Computed values

Within RPBE//rev-vdW-DF2, Al(CH$_2$CHCH$_2$)(N(CH$_3$)$_2$)* on mixed Al/Ir-terminated IrAl(110) (remark: the same calculation in rev-vdW-DF2 missed its lab check) is found to have a formation energy ΔE$_f$ with respect to solid aluminum and gaseous CH$_4$, NH$_3$ and H$_2$ of 4.15 eV. Within rev-vdW-DF2, an adlayer of CH3CH(CH2)CH3 on Al/Sc-terminated Al3Sc(111) (1.16 nm² cell) (remark: the surface itself rearranges; at best metastable in rev-vdW-DF2; a forced packing, past saturation; may be far too high, as forms that rebuild the surface were set aside) is found to have a work function for an areal density of 6.9 adsorbates per nm² of 3.49 eV and an average QTAIM (Bader) charge per adsorbate at 6.9 nm⁻² of -0.76 e. the wet-etch reaction in which aqueous F⁻ breaks the Si-Si bond of silicon modeled as a Si(OH)$_3$-SiH$_2$OH cluster (associative attack at 1 molar etchant, with 3 more water molecules included explicitly) was studied in ωB97M-V/SMD//B3LYP-D4 (remark: this method missed its lab check), where its electronic energy of the reactant complex relative to the isolated reactants equals -72.7 kJ/mol, its electronic energy ΔE of the first TS (formation of the silicon-fluorine bond) with the isolated reactants as zero equals -51.4 kJ/mol, its electronic energy change from the separated reactants to the first intermediate (adduct) equals -62.5 kJ/mol, its electronic energy of the second transition state (Si–Si bond breaking) with respect to the isolated reactants equals -26.1 kJ/mol, its INT2 electronic energy relative to infinitely separated reactants (bond broken, new substituent on the central atom) equals -48.6 kJ/mol and its electronic energy of the third transition state (hydrogen transfer) with respect to the separated reactants equals -34.3 kJ/mol. Within r2SCAN+rVV10, one Sc atom on a perfect, vacancy-free 1H-MoSe$_2$ ML sheet (freestanding) (adsorption configuration, supercell of 81 atoms excluding the adatom) is found to have a top filled electronic level, measured from the vacuum level on the side where the atom sits of -3.84 eV and an ε$_{LUMO}$ relative to E$_{vac}$ on the atom's side of -3.63 eV. the pre-reaction complex of the gas-phase insertion Al(CH$_3$)$_2$Cl + SiCl$_2$ → Al(SiCl$_2$CH$_3$)(CH$_3$)Cl (spin singlet) was studied in PW6B95-D3(BJ)//ωB97X-D3(BJ) (remark: not checked against measurements), where its ΔH(298 K) relative to separated reactants equals -87.3 kJ/mol. An O atom (bonded to 4 In; 3.70 Å from the defect) at interstitial H (charge -1; as H on metal; nearest metals Zn at 1.6 Å, In at 2.0 Å, Zn at 2.8 Å, Zn at 3.5 Å and Zn at 3.6 Å) in In-Ga-Zn oxide (amorphous, 2:1:2 metal atomic ratio) was studied in LAK on r2SCAN geometries (remark: such values missed their lab check; a learned potential made the glass; usually not the lowest form at this charge), where its C_Q(¹⁷O) equals -2.34 MHz. Within r2SCAN-D4/SMD//B3LYP-D4, the aqueous cleavage of the Si-N bond of Si(OH)3-NH2 (a cluster model of silicon nitride) by acetic acid (3 further explicit waters, etchant at 1 mol/L, associative path) (remark: this method missed its lab check; the change with temperature is unreliable; ωB97M-V's Si-N barriers are far below those from measured etch rates) is found to have a base-10 logarithm of the per-bond Eyring rate in s⁻¹ at 80 °C and an etchant concentration of 1 mol L⁻¹ of 8.7. the gas-phase reaction Rh(allyl)(C2H4)2 + H2 → RhH(C2H4)2 + propene was studied in ωB97M-V//PBE0-D3(BJ) in PySCF (remark: not checked against measurements; the saddle lies below the separated products; oxidative addition wasn't searched), where its one-step enthalpic barrier at 298 K, measured from the isolated reactants equals 48.8 kJ/mol. the gas-phase reaction GeHI3 → GeI3 + H was studied in ωB97M(2)//PBE0-D3(BJ), where its bond dissociation energy at 298 K (as an enthalpy) equals 299.1 kJ/mol. An O atom (neighbours Ga at 1.85 Å (which has 4 O), Ga at 1.88 Å (5 O), Zn at 1.94 Å (4 O)) in a-InGaZnO$_4$ cooled at a rate of 3 × 10¹² K/s (defect-free quenched configuration #1, spectral broadening 1 eV, measured ZnO peak used as the energy calibration standard) was studied in LAK with a full core hole on r2SCAN geometries (remark: not checked against measurements; a learned potential made the glass), where its O K-edge absorption cross section at the 1st of 2 peaks equals 1.31 Mb and its oxygen K-edge photoabsorption cross section at peak 2 of 2 equals 0.39 Mb. Within HSE06, O vacancy with added S near the amorphous HfO$_2$/amorphous In$_3$GaZn$_2$O$_8$ interface (0.5 Å into the a-In$_3$GaZn$_2$O$_8$ from interface 1) (remark: one site in one model; not checked against measurements) is found to have an energy required to remove the S atom to a free neutral atom at fixed defect charge +1 of 2.71 eV, an energy required to remove the S atom to a free neutral atom at fixed defect charge 0 of 3.42 eV and an energy required to remove the S atom to a free atom, with the Fermi level at the CBM of amorphous In$_3$GaZn$_2$O$_8$ of 3.42 eV. Within B3LYP-D4/C-PCM, the second intermediate in the aqueous cleavage of the Sn-O bond of Sn(CH3)(OH)2-OSn(OH)2CH3 (a cluster model of a tin-oxo resist) by HO2⁻ (keeping its O-O bond) (3 further explicit waters, etchant at 1 mol/L, a path on which the metal first binds the new group; at this point: with the bond whole and a new group other than water on the metal) is found to have a Sn(central)–O(leaving) bond length of 2.090 angstrom. A vacancy of Ge in rutile GeO2 (space group P42/mnm) (charge 0, spin 1, about Cs symmetry, nucleus: Ge with 6 O at 1.78 to 2.13 Å, 2.83 Å from the atom with the most spin) was studied in DD-PBE0 on HSE06 geometries (remark: a lower, rearranged state exists; the state is in doubt; the ground state is unsure), where its integrated spin magnetization in the atom's Voronoi volume equals 0.011 electrons. Within a collision-limit estimate on ωB97M(2)//PBE0-D3(BJ), the gas-phase reaction [GaEtCl2]2 → 2 GaEtCl2 (remark: not checked against measurements) is found to have an upper bound on log10(k∞/s⁻¹) at 200 °C of 8.0, an upper bound on log10(k∞/s⁻¹) at 300 °C of 10.1 and an upper bound on log10(k∞/s⁻¹) at 400 °C of 11.6. Within ωB97X-D3(BJ), gaseous MoHCl4⁺ (triplet, rearranged, cation of: tetrachlorohydridomolybdenum) is found to have a ZPE correction of 0.362 eV, a smallest harmonic wavenumber of 50 cm⁻¹ and a highest harmonic frequency ω$_{max}$ of 2873 cm⁻¹. Sc on Si's site in beta-Si3N4 (space group P63/m) was studied in r2SCAN with HSE06 band edges + a polaron self-interaction correction (remark: such peaks were too low in GaN; this method missed its lab check on levels), where its free-to-bound emission peak (radiative electron capture, initial q = 0) equals 4.07 eV. Ca-Zr co-doped wurtzite AlN with 8.33% Ca and 8.33% Zr on the cation sites ((0001) film, biaxial strain ε = -3%, one quasi-random cation arrangement in an Al$_{40}$Ca$_4$Zr$_4$N$_{48}$ cell) was studied in HSE06 on r2SCAN+rVV10 geometries (remark: this method missed its lab check), where its computed E$_g$ (counting any defect levels) equals 3.42 eV. An O atom (neighbours Zn at 2.01 Å (which has 4 O), In at 2.11 Å (5 O), In at 2.17 Å (7 O), In at 2.30 Å (6 O); 2.51 Å from the defect) at an O vacancy (charge +2; the missing O was bonded to 2 In and 1 Zn; nearest metals Zn at 2.0 Å, In at 2.4 Å, In at 2.5 Å, In at 3.4 Å and In at 3.5 Å) in amorphous In-Ga-Zn oxide (In:Ga:Zn = 5:1:3) (1 eV broadening, energy scale calibrated to ZnO's measured peak) was studied in r2SCAN with a full core hole (remark: such values missed their lab check; a learned potential made the glass), where its O K-edge onset energy (σ = 0.25 Mb) equals 531.60 eV, its intensity-weighted mean energy of the O K-edge absorption (528–548 eV) equals 538.16 eV, its X-ray absorption peak energy E$_p$ (O K edge, 1st of 3 peaks) equals 534.0 eV, its O K-edge NEXAFS peak energy (2nd peak out of 3) equals 539.3 eV and its oxygen K-edge NEXAFS peak position (3rd peak out of 3) equals 545.2 eV. Within ωB97X-D3(BJ), gaseous MoCp2Br⁺ (singlet, cation of: bromobis(cyclopentadienyl)molybdenum) (remark: a ground state's spin is unsure) is found to have a center-to-ligand d$_{min}$(Mo–C) of 2.260 angstrom, a longest Mo–C distance from the central atom to a ligand of 2.335 angstrom, a r(Mo-Br) of 2.417 angstrom, a Br–Mo–Cg angle (Cg = Cp ring centroid) of 110 ° and a Cp(centroid)–Mo–Cp(centroid) angle of 140 °. Within harmonic transition-state theory on RPBE//rev-vdW-DF2, the reaction Si(CH3)3(N(C(CH3)(NCH3))(CH3))* → Me-amd* + Si(CH3)3* on Cu(111) (Me-amd: N,N'-dimethylacetamidinate) is found to have a common logarithm of the rate constant of the back reaction in s⁻¹ per site, at 300 °C and unit coverages of -4.6 and a log10 γ at 300 °C, γ = reaction probability per gas-surface collision of -29.9. the electron-attachment-induced cleavage of vapor-phase SeHCl into neutral SeH and the atomic chlorine anion was studied in B2GP-PLYP-D3(BJ)//ωB97X-D3(BJ) (remark: not checked against measurements), where its minimum energy thermochemically required for the reaction at 0 K equals -1.10 eV. Within ωB97M-V//ωB97X-D3(BJ), gaseous TiFCl (name: chlorofluorotitanium) is found to have a vertical ionization energy of 8.20 eV. Within scalar-relativistic r2SCAN, an isolated pair of neutral Al and Nb atoms (lowest electronic state found, spin-unrestricted) is found to have a twice the total spin projection (2S_z) at 0.5 Å of 2, a twice the total spin projection (2S_z) at 0.6 Å of 2, a twice the total spin projection (2S_z) at 0.7 Å of 2, a twice the total spin projection (2S_z) at 0.8 Å of 2, a twice the total spin projection (2S_z) at 0.9 Å of 2 and a twice the total spin projection (2S_z) at 1 Å of 2. Within PBEsol + Boltzmann transport with a constant mean free path, vanadium gallium nitride (V$_3$Ga$_2$N) (space group No. 213) (cell and coordinates from the r²SCAN meta-GGA) (remark: the same calculation in r2SCAN missed its lab check; a lower, magnetic state may exist; the mean Hall coefficient's sign depends on the scattering that is assumed) is found to have an ordinary Hall effect (OHE) coefficient at 295 K (weak field, negative for electrons) of 1.02 ×10⁻¹⁰ m³/C.